Calculated properties

r2SCAN+rVV10 shifted to the HSE06 gap gives C7H3N2O6Rb (C2/c) a principal refractive index at 589 nm (29° from a) of 1.47, a real part of the refractive index for E ∥ b at 589 nm of 1.94 and a principal refractive index at 589 nm (axis inclined 19° to c) of 1.95. r2SCAN shifted to the HSE06 gap predicts that SrAl2SiO6 (C2/c) has a refractive index along a* (λ = 589 nm) of 1.61, a real part of the refractive index for E ∥ b at 589 nm of 1.62 and a nc(589 nm) of 1.65. r2SCAN shifted to the HSE06 gap gives KAcCu2H6 (C2/c) a principal refractive index at 589 nm (6° from a) of 2.23, a real part of the refractive index for E ∥ b at 589 nm of 2.26 and a refractive index at 589 nm approximately along c* of 2.31. r2SCAN+rVV10 shifted to the HSE06 gap gives ordered Hg0.5Zn0.5Se (Pmn21) an index of refraction along a at a wavelength of 589 nm of 2.96, a real part of the refractive index for E ∥ b at 589 nm of 3.05 and a nc(589 nm) of 2.99. r2SCAN+rVV10 shifted to the HSE06 gap gives C10H8O3 (P-1) a principal refractive index at 589 nm (axis inclined 35° to c) of 1.53, a principal refractive index at 589 nm (45° from a) of 1.98 and an index of refraction at 589 nm along a principal axis tilted 41° from b of 2.09. r2SCAN+rVV10 shifted to the HSE06 gap predicts that Hf(HPO3)2 (P-3m1) has an ordinary refractive index at 589 nm of 1.72 and a nc(589 nm) of 1.66. r2SCAN+U shifted to the HSE06 gap predicts that Mn3Cr2V(PO4)6 (P1) has a principal refractive index at 589 nm (axis inclined 41° to c) of 1.93, a principal refractive index at 589 nm (22° from a) of 2.00 and an index of refraction at 589 nm along a principal axis tilted 45° from b of 2.07. r2SCAN shifted to the HSE06 gap predicts that LiMnO4 (Cmcm) has an index of refraction along a at a wavelength of 589 nm of 2.57, a real part of the refractive index for E ∥ b at 589 nm of 2.52 and a nc(589 nm) of 2.49. r2SCAN shifted to the HSE06 gap gives PbGa2O4 (Ama2) an index of refraction along a at a wavelength of 589 nm of 1.96, a real part of the refractive index for E ∥ b at 589 nm of 1.97 and a nc(589 nm) of 2.00. r2SCAN+rVV10 shifted to the HSE06 gap gives NaAlGeSe3 (P21/m) a principal refractive index at 589 nm (48° from a) of 2.72, a principal refractive index at 589 nm (axis inclined 36° to c) of 3.02 and a real part of the refractive index for E ∥ b at 589 nm of 3.73. r2SCAN+rVV10 shifted to the HSE06 gap predicts that AgAuBr4 (C2/c) has a principal refractive index at 589 nm (axis inclined 15° to c) of 2.77, a real part of the refractive index for E ∥ b at 589 nm of 2.57 and a principal refractive index at 589 nm (43° from a) of 3.18. r2SCAN shifted to the HSE06 gap predicts that PaMnH6 (R-3m) has an ordinary refractive index at 589 nm of 4.77 and a nc(589 nm) of 4.82.